Simulation summary

free-standing (101) slab of nonpolar orthorhombic (Pbcn) ZrO2 with 8 cation layers, 3 adsorbed H2O per face per 41 Å² surface unit cell, indices based on a 5.0 × 5.6 × 5.2 Å unit cell by r2SCAN+rVV10 (remark: not checked against measurements; the Pbcn crystal isn't quite a minimum) => diagonal component of the surface stress tensor along the 5.62 Å cell edge (tension positive) 5.31 N/m, tension-positive surface stress at right angles to the cell's 5.62 Å side -0.92 N/m, magnitude of the surface shear stress along the 5.62 Å cell edge 3.06 N/m